Simulation summary

Q: What does transition-state theory on optB88-vdW//r2SCAN+rVV10 give for the reaction C3H7O* → C3H7* + O* at a full inhibitor layer of isopropanol (bound by iPrOH → C3H7O* + ½ H2; 3.4 per nm²) on bare Cu(111) surface (slab cell with a surface area of 1.48 nm²) (remark: r2SCAN+rVV10 missed its lab check on layers' densities and losses; the product can fall back, so it assumes a further step that takes 1 s; the products may lie far above their lowest places; with estimated vibrations)?
A: The log10 of the net rate per site in s⁻¹ at 150 °C, ignoring competing reactions is -14.8, the log10 of the net rate per site in s⁻¹ at 250 °C, ignoring competing reactions is -11.9, the log10 of the net rate per site in s⁻¹ at 350 °C, ignoring competing reactions is -9.9 and the log10 of the net rate per site in s⁻¹ at 450 °C, ignoring competing reactions is -8.5.